DFT results

Task: estimate the r²SCAN result for La2Mg2Al15 in R-3m.
Answer: Bader volume averaged over La sites 23.6 Å^3, Bader volume averaged over Mg sites 6.4 Å^3 and Bader volume averaged over Al sites 19.9 Å^3

Task: estimate the r²SCAN result for Ti2MnNiPt2Al2 in P-4m2.
Answer: Bader volume averaged over Ti sites 9.1 Å^3, Bader volume averaged over Mn sites 14.6 Å^3, Bader volume averaged over Ni sites 14.8 Å^3, Bader volume averaged over Pt sites 25.2 Å^3 and Bader volume averaged over Al sites 6.1 Å^3